First-principles data

C₄Ti₂WZr (space group R3̄m), +3% isotropic strain within the (0001) plane by revPBE → N(E) within ~0.2 eV of EF 0.323 states/eV per atom
WHfS3Te (space group P3m1), at 1.5 GPa by r²SCAN+D3(BJ) → N(E) within ~0.2 eV of EF 0.384 states/eV per atom
PdPtNi2O4 (space group C2/m), +2.4% biaxial strain in the (100) plane by LDA → N(E) within ~0.2 eV of EF 0.694 states/eV per atom, strain energy 11.76 meV per atom, average in-plane stress (σxx + σyy)/2 (tensile > 0) 7.677 GPa
GaBAsSb (space group Pmm2), +3% uniaxial strain along [100] by r²SCAN+D4 (remark: doubtful) → N(E) within ~0.2 eV of EF 0.035 states/eV per atom
MoReSe₄, 2D slab by PBE → N(E) within ~0.2 eV of EF 0.465 states/eV per atom
CuPtSn₂ (space group P3̄m1) by PBE → N(E) within ~0.2 eV of EF 0.392 states/eV per atom, mean Fermi velocity ⟨vF⟩ 8.802 10⁵ m/s, isotropic shear modulus μ (Hill approximation) 32.49 GPa, isotropic Young's modulus in the Voigt–Reuss–Hill (VRH) scheme 87.47 GPa, c11 122.0 GPa, c12 83.60 GPa
L11 AgPt by WC → N(E) within ~0.2 eV of EF 0.405 states/eV per atom, mean Fermi velocity ⟨vF⟩ 8.344 10⁵ m/s
MnS₂Se₂W (space group P3m1) by rev-vdW-DF2 → N(E) within ~0.2 eV of EF 0.360 states/eV per atom, spin polarization near the Fermi level 77.23 %, maximum site-projected spin moment 1.344 μ_B